Calculated properties

[DFT (r2SCAN)] H₆LiNaSi (space group P312), neutral H-site vacancy, 72 atoms per supercell: net spin magnetisation per cell = 1 μB, largest local spin magnetic moment μ_spin = 0.048 μB
[PBEsol+D3] ordered In₀.₂₅Al₀.₇₅As (space group P3m1), neutral Al-site vacancy (site 3 of 3), 32 atoms per supercell (remark: doubtful: the moment doesn't fit the electron count, so bands are partly filled on this k-mesh): net spin magnetisation per cell = 0.795 μB, largest local spin magnetic moment μ_spin = 0.194 μB
[DFT (r2SCAN)] wurtzite InN (space group P63mc), Fe substituting for In, 1 in 18: net spin magnetisation per cell = 4.996 μB, largest local spin magnetic moment μ_spin = 3.882 μB
[DFT (LDA)] ordered InP₀.₇₅Sb₀.₂₅ (space group P1), Sn at the In position (site 1 of 8), substitution level 1/16 (remark: doubtful): net spin magnetisation per cell = 0.000 μB, largest local spin magnetic moment μ_spin = 0.000 μB
[DFT (PBEsol)] Mo₃Ni₂O₈ (space group P6₃mc), Cr at the Ni position (4-fold site), substitution level 1/4 (remark: doubtful: the moment doesn't fit the electron count, so bands are partly filled on this k-mesh): net spin magnetisation per cell = 8.755 μB, largest local spin magnetic moment μ_spin = 2.490 μB
[rVV10] gamma-InSe, Zn at the Se position (site 2 of 2), substitution level 1/14 (remark: doubtful): net spin magnetisation per cell = 0.168 μB, largest local spin magnetic moment μ_spin = 0.011 μB
[DFT (PBEsol)] CeC3O6H3 (space group R3m), neutral C interstitial, 26-atom cell (remark: doubtful): net spin magnetisation per cell = 0.000 μB, spin polarization near the Fermi level = 56.49 %
[r2SCAN+rVV10] AgInTe2 (space group I-42d), Fe substituting for In, 1 in 10: net spin magnetisation per cell = 5 μB, largest local spin magnetic moment μ_spin = 3.618 μB
[DFT (PBEsol)] CrInPt₆ (space group P4/mmm), neutral C interstitial defect, 32 atoms per supercell (remark: doubtful): net spin magnetisation per cell = 9.882 μB
[r2SCAN+D3(BJ)] BrH₂I₃Y₂ (space group P3m1), neutral Y-site vacancy (site 1 of 2), 32 atoms per supercell (remark: doubtful: the moment doesn't fit the electron count, so bands are partly filled on this k-mesh): net spin magnetisation per cell = 2.554 μB, largest local spin magnetic moment μ_spin = 0.190 μB
[DFT (PBEsol)] BaCsH₆Ir (space group F4̄3m), Pd at the Ir position, substitution level 1/8: net spin magnetisation per cell = 1 μB, largest local spin magnetic moment μ_spin = 0.147 μB
[r2SCAN+rVV10] KNbO3 (space group Amm2), Hf substituting for K, 25% Hf (remark: doubtful: the moment doesn't fit the electron count, so bands are partly filled on this k-mesh): net spin magnetisation per cell = 1.254 μB, largest local spin magnetic moment μ_spin = 0.175 μB
[WC] α-PbO2-type GeO₂ (space group Pbcn), Co at the Ge position, substitution level 1/8: net spin magnetisation per cell = 1 μB, largest local spin magnetic moment μ_spin = 0.595 μB
[DFT (LDA)] ordered In₀.₄Ga₀.₆P₀.₈Sb₀.₂ (space group P1), neutral In-site vacancy (site 1 of 2), 30 atoms per supercell (remark: doubtful): net spin magnetisation per cell = 0.998 μB
[rev-vdW-DF2] CrSiTe₃ (space group R3̄), B at the Si position, substitution level 1/6 (remark: doubtful: the moment doesn't fit the electron count, so bands are partly filled on this k-mesh): net spin magnetisation per cell = 17.88 μB, largest local spin magnetic moment μ_spin = 3.019 μB
[DFT (r2SCAN)] Rb2GeAs2 (space group Ibam), neutral Rb vacancy, 30-atom cell (remark: doubtful: the moment doesn't fit the electron count, so bands are partly filled on this k-mesh): net spin magnetisation per cell = 0.880 μB, largest local spin magnetic moment μ_spin = 0.088 μB
[DFT (r2SCAN)] Li₃NbO₄ (space group I4̄3m), Zn at the Nb position, substitution level 1/4: net spin magnetisation per cell = 3 μB, largest local spin magnetic moment μ_spin = 0.615 μB
[r2SCAN+rVV10] LiNbO3-type GeO₃Zn, Fe at the Ge position, substitution level 1/8: net spin magnetisation per cell = 4 μB, largest local spin magnetic moment μ_spin = 3.443 μB
[DFT (PBEsol)] kesterite-type Cu₂GeS₄Zn, Ta at the Ge position, substitution level 1/4 (remark: doubtful: the moment doesn't fit the electron count, so bands are partly filled on this k-mesh): net spin magnetisation per cell = 0.703 μB, largest local spin magnetic moment μ_spin = 0.390 μB
[DFT (r2SCAN)] HfSSe₉Sn₄, As at the Se position (site 2 of 9) in a sheet, substitution level 1/18 (remark: doubtful): net spin magnetisation per cell = 0.333 μB, largest local spin magnetic moment μ_spin = 0.126 μB
[DFT (LDA)] Ag3VSSe3 (space group R3m), Cl substituting for S, 1 in 4: net spin magnetisation per cell = 1 μB, largest local spin magnetic moment μ_spin = 0.966 μB
[DFT (PBEsol)] F₆HfMn (space group Fm3̄m), neutral Mn-site vacancy, 32 atoms per supercell: net spin magnetisation per cell = 13 μB, largest local spin magnetic moment μ_spin = 3.757 μB
[DFT (PBEsol)] Al₂P₂Sr (space group P6₃/mmc), neutral antisite Al on the P sublattice, 40 atoms per supercell (remark: doubtful: the moment doesn't fit the electron count, so bands are partly filled on this k-mesh): net spin magnetisation per cell = 1.778 μB, largest local spin magnetic moment μ_spin = 0.150 μB
[r2SCAN+rVV10] Br₄Li₂Mn (space group Cmmm), Se at the Br position (5-fold site), substitution level 1/16: net spin magnetisation per cell = 19 μB, largest local spin magnetic moment μ_spin = 4.592 μB
[rVV10] HfS₆TiZr (space group P3m1), P at the S position (site 1 of 6), substitution level 1/24 (remark: doubtful): net spin magnetisation per cell = 0.333 μB, largest local spin magnetic moment μ_spin = 0.071 μB
[BLYP] ordered InP₀.₅As₀.₅ (space group Cm), Fe at the In position (site 1 of 8), substitution level 1/16 (remark: doubtful: the moment doesn't fit the electron count, so bands are partly filled on this k-mesh): net spin magnetisation per cell = 4.534 μB, largest local spin magnetic moment μ_spin = 3.447 μB
[DFT (r2SCAN)] ordered Rb₁.₅Na₀.₅BeF₄ (space group P3̄m1), neutral Rb-site vacancy (12-fold site), 28 atoms per supercell: net spin magnetisation per cell = 1 μB, largest local spin magnetic moment μ_spin = 0.185 μB
[DFT (PBEsol)] B₃Si (space group Imma), Rh at the Si position (site 1 of 2), substitution level 1/8 (remark: doubtful: the moment doesn't fit the electron count, so bands are partly filled on this k-mesh): net spin magnetisation per cell = 0.544 μB, largest local spin magnetic moment μ_spin = 0.175 μB
[DFT (PBEsol)] Cs2NaLi3As2 (space group Pm), Hg substituting for Na, 1 in 4 (remark: doubtful): net spin magnetisation per cell = 0.248 μB, largest local spin magnetic moment μ_spin = 0.027 μB
[SCAN+rVV10] OSU (space group P4/nmm), Br at the S position, substitution level 1/8: net spin magnetisation per cell = 16.95 μB, largest local spin magnetic moment μ_spin = 2.175 μB
[DFT (r2SCAN)] cubic MgO₂, Y at the Mg position, substitution level 1/16: net spin magnetisation per cell = 1 μB, largest local spin magnetic moment μ_spin = 0.076 μB
[AM05] calcite-type BFeO₃, Co at the Fe position, substitution level 1/8: net spin magnetisation per cell = 1 μB, largest local spin magnetic moment μ_spin = 3.764 μB